Zn₃S₂Te [Imm2], neutral vacant Zn site (Va_Zn) (next to 2 S and 2 Te), 30-atom supercell; DFT-PBEsol (remark: doubtful); calculated maximum gap around the Fermi energy: 0.873 eV
NaVO₂F₂ [P2₁], Ta on the vanadium site (Ta_V), sublattice concentration 1/4; DFT-HSE06; calculated maximum gap around the Fermi energy: 4.069 eV; calculated HOMO-LUMO gap: 4.069 eV
Ta₂O₅ [Cmmm], Ge on the O site (Ge_O) (site 1 of 3), sublattice concentration 1/20; v2-sregTM; calculated maximum gap around the Fermi energy: 1.662 eV; calculated HOMO-LUMO gap: 0.000 eV [experiment: undoped Ta2O5 (phase not stated): band gap = 3.9 eV]
Tl₃OAt [P6₃/mmc], neutral vacant At site (Va_At), 30-atom supercell; DFT-PBEsol; calculated maximum gap around the Fermi energy: 0.947 eV; calculated HOMO-LUMO gap: 0.000 eV
tetragonal Cu₂CdGeSe₄; r2SCAN0; calculated maximum gap around the Fermi energy: 1.870 eV; calculated HOMO-LUMO gap: 1.870 eV [experiment: band gap = 1.2 eV (α, stannite type)]
Bi₂Sb₂STe₅ [Cm]; r2SCAN-L; calculated maximum gap around the Fermi energy: 0.546 eV; calculated HOMO-LUMO gap: 0.546 eV
CaSn₂O₄ [Imma]; PBE0; calculated maximum gap around the Fermi energy: 3.020 eV; calculated HOMO-LUMO gap: 3.020 eV
PtSi₃P₂ [P1], B on the Si site (B_Si) (site 1 of 6), 5.56% B doping; DFT-PBEsol; calculated maximum gap around the Fermi energy: 0.398 eV; calculated HOMO-LUMO gap: 0.000 eV
In₃GaAl₂P₆ [Pm], neutral Ga-on-Al antisite (Ga_Al) (site 1 of 2), 24-atom supercell; DD-r2SCANH; calculated maximum gap around the Fermi energy: 2.289 eV; calculated HOMO-LUMO gap: 2.289 eV
InGaSe₂ [P3m1]; r2SCAN+rVV10; calculated maximum gap around the Fermi energy: 0.703 eV; calculated HOMO-LUMO gap: 0.703 eV
GeSi₅N₈ [I4̄], neutral vacant Si site (Va_Si) (site 1 of 2), 28-atom supercell; DD-r2SCANH; calculated maximum gap around the Fermi energy: 2.552 eV; calculated HOMO-LUMO gap: 2.394 eV; cell spin magnetic moment: 4 Bohr magnetons; maximum spin magnetic moment on a single atom: 0.580 Bohr magnetons
ZrPtSSe₃, 2D sheet; BLYP; calculated maximum gap around the Fermi energy: 0.691 eV; calculated HOMO-LUMO gap: 0.691 eV